First-principles data

single Pt atom adsorbed on Ta(110) at a biaxial strain of −3%
functional: r2SCAN+rVV10
minimum adatom–Ta distance in the ground-state adsorption geometry: 2.53 Å
elevation above the unadsorbed surface's outermost atom at the energetically lowest site: 1.89 Å
Bader partial charge at the energetically preferred site: -1.03 e
absolute Hirshfeld spin moment of the adatom at its most stable site: 0.00 Bohr magnetons